DFT-LDA run on C40 tantalum digermanide [P6₄22, No. 181] finished: ΔH_f = -0.33 eV/atom
DFT (PBEsol) run on CMg₂Pt₆ [Fm3̄m, No. 225] finished: density of electronic states g(E) within roughly 0.2 eV on either side of the Fermi level = 0.141 states/eV per atom, shear modulus (VRH average) = 77.35 GPa, E_Hill = 207.5 GPa, elastic modulus C11 = 306.3 GPa, elastic modulus C12 = 174.1 GPa, elastic modulus C44 = 85.89 GPa
MACE-MPA-0 (machine-learned potential) run on Fe₃Zn [P6̄m2, No. 187] finished: ΔH_f = 0.10 eV/atom
DFT-LDA run on Al₂C₂Ca [P3̄m1, No. 164] finished: bulk modulus B = 139 GPa
DFT (PBEsol) run on Ru5Ge [P-3m1], on the lattice of Fe5Ge finished: density of electronic states g(E) within roughly 0.2 eV on either side of the Fermi level = 0.867 states/eV per atom
r2SCAN meta-GGA run on Al₂GaN₃ [Imm2, No. 44], at 12 GPa finished: atomic volume = 10.2 Å^3/atom
optB88-vdW run on Ba₂O₅RbTa [Immm, No. 71] (remark: doubtful) finished: electron band mass = 1.23 m_e
r2SCAN meta-GGA run on ordered LiCl₀.₅Br₀.₅ [P4̄m2, No. 115] finished: atomic volume = 22.6 Å^3/atom
r2SCAN meta-GGA run on magnesium indium selenide (MgIn₂Se₄) [I4̄, No. 82] finished: ⟨ε_∞⟩ = 5.849, orientationally averaged refractive index in the long-wavelength limit = 2.418
DFT (PBEsol) run on As₃Ga₂In₂Sb [P3m1, No. 156], -0.8% strain applied along the [11̄00] axis (remark: without LO-TO splitting) finished: maximum zone-center phonon frequency (no LO-TO splitting) = 245 cm^-1
DFT-LDA run on AsCa₂MgN [P4/mmm, No. 123] finished: ΔH_f = -1.33 eV/atom
PBEsol+SOC run on AlAsBSb [Pmm2, No. 25] finished: density of electronic states g(E) within roughly 0.2 eV on either side of the Fermi level = 0.061 states/eV per atom